Calculated properties

[DFT (r2SCAN)] Ta6In3C4 (P-3m1): bulk modulus B0 = 191 GPa
[r2SCAN+rVV10] NaAlZr2N4 (Cmcm): E_form = -1.53 eV atom⁻¹
[DFT (r2SCAN)] zinc gallium hafnium nitride ZnGa₅HfN₇ (No. 1): theoretical density = 6.85 g/cc, cohesive energy per atom = 4.70 eV atom⁻¹
[r2SCAN+rVV10] scandium hafnium phosphide ScHfP₂ (No. 141): bulk modulus B0 = 130 GPa